{"compound": "CuMnIrO6", "space_group": "C2/c", "method": "r2SCAN+U", "gap slope with pressure [meV/GPa]": -19.2, "computed gap slope with log volume [eV]": 2.61, "computed least direct gap slope with log volume [eV]": 2.93, "log moment slope with log volume": 0.54, "hydrostatic bulk modulus [GPa]": 136}
{"compound": "Mg2PdO4", "space_group": "Cmmm", "method": "r2SCAN", "gap slope with pressure [meV/GPa]": -2.7, "computed gap slope with log volume [eV]": 0.32, "computed least direct gap slope with log volume [eV]": 0.32, "hydrostatic bulk modulus [GPa]": 121}
{"compound": "C2H4AgN5O5", "space_group": "Cc", "method": "r2SCAN+rVV10", "gap slope with pressure [meV/GPa]": -62.7, "computed gap slope with log volume [eV]": 1.57, "hydrostatic bulk modulus [GPa]": 25.0}
{"compound": "C11H11CdNO5", "space_group": "P-1", "method": "r2SCAN+rVV10", "gap slope with pressure [meV/GPa]": -124, "computed gap slope with log volume [eV]": 1.51, "computed least direct gap slope with log volume [eV]": 1.36, "hydrostatic bulk modulus [GPa]": 12.1}
{"compound": "NaFeCl4", "space_group": "P2_12_12_1", "method": "r2SCAN+U+rVV10", "gap slope with pressure [meV/GPa]": -48.1, "computed gap slope with log volume [eV]": 0.78, "log moment slope with log volume": 0.03, "hydrostatic bulk modulus [GPa]": 16.3}
{"compound": "CaMn2O6", "space_group": "C2/m", "method": "r2SCAN+U", "gap slope with pressure [meV/GPa]": -15.2, "computed gap slope with log volume [eV]": 1.70, "computed least direct gap slope with log volume [eV]": 1.77, "log moment slope with log volume": 0.49, "hydrostatic bulk modulus [GPa]": 112}
{"compound": "WO(SO4)2", "space_group": "P21/c", "method": "r2SCAN+rVV10", "gap slope with pressure [meV/GPa]": 25.0, "computed gap slope with log volume [eV]": -0.42, "computed least direct gap slope with log volume [eV]": -0.40, "hydrostatic bulk modulus [GPa]": 17.0}
{"compound": "MgZnS2", "space_group": "Pmn2_1", "method": "r2SCAN", "gap slope with pressure [meV/GPa]": 70.4, "computed gap slope with log volume [eV]": -4.79, "computed least direct gap slope with log volume [eV]": -4.79, "hydrostatic bulk modulus [GPa]": 68.1}
{"compound": "CuCoF5", "space_group": "C2/c", "method": "r2SCAN+U", "gap slope with pressure [meV/GPa]": -66.0, "computed gap slope with log volume [eV]": 2.26, "computed least direct gap slope with log volume [eV]": 1.81, "log moment slope with log volume": -0.02, "hydrostatic bulk modulus [GPa]": 34.2}
{"compound": "Cu2MgO4", "space_group": "Cmcm", "method": "r2SCAN", "gap slope with pressure [meV/GPa]": -3.1, "computed gap slope with log volume [eV]": 0.59, "computed least direct gap slope with log volume [eV]": -0.12, "log moment slope with log volume": 0.41, "hydrostatic bulk modulus [GPa]": 186}
{"compound": "delafossite CuTaN2", "space_group": "R-3m", "method": "r2SCAN", "gap slope with pressure [meV/GPa]": -9.3, "computed gap slope with log volume [eV]": 2.03, "computed least direct gap slope with log volume [eV]": 1.64, "hydrostatic bulk modulus [GPa]": 217}
{"compound": "Pr2Fe2O3Se2", "space_group": "I4/mmm", "method": "r2SCAN", "remark": "4f levels left out; 4f moments left out", "gap slope with pressure [meV/GPa]": -3.9, "computed gap slope with log volume [eV]": 0.32, "computed least direct gap slope with log volume [eV]": 0.28, "log moment slope with log volume": 0.11, "hydrostatic bulk modulus [GPa]": 81.7}
{"compound": "Ba5Ru2O10", "space_group": "P6_3/mmc", "method": "r2SCAN", "gap slope with pressure [meV/GPa]": -18.7, "computed gap slope with log volume [eV]": 1.57, "computed least direct gap slope with log volume [eV]": 1.57, "log moment slope with log volume": 0.17, "hydrostatic bulk modulus [GPa]": 83.9}
{"compound": "NdTaO4", "space_group": "P2/c", "method": "r2SCAN", "remark": "4f levels left out", "gap slope with pressure [meV/GPa]": 8.0, "computed gap slope with log volume [eV]": -1.25, "computed least direct gap slope with log volume [eV]": -2.48, "hydrostatic bulk modulus [GPa]": 156}
{"compound": "Gd4B4O11F2", "space_group": "C2/c", "method": "r2SCAN", "gap slope with pressure [meV/GPa]": 34.2, "computed gap slope with log volume [eV]": -5.25, "computed least direct gap slope with log volume [eV]": -5.26, "log moment slope with log volume": 0.01, "hydrostatic bulk modulus [GPa]": 153}
{"compound": "AgPF6", "space_group": "Fm-3m", "method": "r2SCAN", "gap slope with pressure [meV/GPa]": -58.0, "computed gap slope with log volume [eV]": 1.80, "computed least direct gap slope with log volume [eV]": 1.79, "hydrostatic bulk modulus [GPa]": 31.1}